1. a single Os adatom on Rh(110): transition-state theory on r2SCAN+rVV10 with PBEsol's prefactor (remark: this method missed its lab check on barriers; functionals disagree on its spin; the slab's magnetism may be an artefact) rate per path of hopping in the easiest direction (25 °C) 200 s⁻¹, rate per path of hopping in the easiest direction (100 °C) 19000 s⁻¹, rate per path of hopping in the easiest direction (250 °C) 3.5e+06 s⁻¹, rate per path of hopping in the easiest direction (400 °C) 6.3e+07 s⁻¹
2. GaN (P6_3mc), interstitial Cu at the threading screw (c-type) dislocation, b = [0001], u = [0001], lowest-energy core of those found, linear defect density 1/(10.4 Å): HSE06 on r2SCAN geometries (remark: the same calculation in r2SCAN missed its lab check in Si) binding energy to the dislocation (positive if they attract, Fermi level 1.36 eV above the valence band) 3.18 eV, binding energy to the dislocation (positive if they attract, Fermi level 3.07 eV above the valence band) 4.96 eV
3. monoclinic Ga2O3, Be-on-Ga substitution complexed with a Fe-on-Ga substitution (BeGa–FeGa), ground-state structure at each charge state q: HSE06 (remark: the supercell may bias an open shell's anisotropy; not checked against measurements) slope of the formation energy with tensile biaxial strain in the (001) plane (charge -1, Fermi level at the valence band top) 84 meV/%, slope of the formation energy with tensile strain under uniaxial stress along [100] (charge -1, Fermi level at the valence band top) 3 meV/%
4. reactant complex of the gas-phase ligand exchange Ti(CH3)Cl3 + Al(N(CH3)2)3 → Ti(N(CH3)2)(CH3)Cl2 + Al(N(CH3)2)2Cl, spin-zero state: r2SCAN-D4//ωB97X-D3(BJ) (remark: not checked against measurements) enthalpy at 298 K relative to the separated reactants -80.7 kJ/mol
5. wurtzite AlN (P6_3mc), Hf-on-Al substitution complexed with a N-site vacancy (HfAl–VN), net spin moment: 0 μB for charge +2, 1 μB for charge +1: DD-r2SCAN (remark: the pair isn't bound at some charges) transition level above valence band (+2/+1) 3.29 eV, transition level below conduction band (+2/+1) 3.35 eV
6. InAl7N8 (Cm), Au-on-In substitution (AuIn), alloy with an ordered atomic arrangement: r2SCAN with HSE06 band edges (remark: a charge may not be stable) highest stable charge 2 e
7. HfB2 (P6/mmm), interstitial N, under 1 bar each of NH3 and H2, if no compound forms: r2SCAN+rVV10 on rescaled r2SCAN geometries (remark: not checked against measurements) log10 of the solubility in N atoms per host atom (100 °C) -56.6, log10 of the solubility in N atoms per host atom (400 °C) -30.7, log10 of the solubility in N atoms per host atom (800 °C) -18.5
8. clean TiN(100), C atom (in C11H10Co2O5; bonded to 2 C and 2 Co) of the adsorbed product of the step CCTBA → CO* + C11H10Co2O5* (CCTBA dissociates at its Co-C bond), adsorption density 0.86 nm⁻²: PBEsol ΔSCF on r2SCAN+rVV10 geometries (remark: its lab check passed, but had no case like this; the product may have lower forms; a charge-transfer final state, so the main line may lie higher) core-level C 1s binding energy (from the Fermi level, calibrated to one measured line) 284.50 eV